Computed values

Formula & Space group & System & Theory & Result \\
\hline
tetragonal PdNiCu4 & No. 123 & - & r²SCAN & volume per atom 11.9 A^3/atom \\
AgAu & Pmma & - & HSEsol & average DOS within approximately ±0.4 eV of the Fermi level 0.237 states/eV per atom; maximum zone-centre vibrational frequency of the computational cell 171.1 cm⁻¹ \\
monoclinic LaAlSeS & No. 6 & -0.8% biaxial strain in the (001) plane & HISS & lowest optical-branch frequency at the BZ center (negative for an imaginary mode) 126.7 cm⁻¹ \\
monoclinic Lu2Si2O7 & No. 12 & - & GGA-PBEsol & formation energy from the elements -3.27 eV atom⁻¹ \\